crystal & symmetry & theory & remark & maximum zone-center phonon frequency (no LO-TO splitting) [1/cm] \\
\hline
hexagonal Cd$_2$SrBr$_6$ (cadmium strontium bromide) & P$\bar{6}$2m, No. 189 & DFT-PBEsol & without LO-TO splitting & 162 \\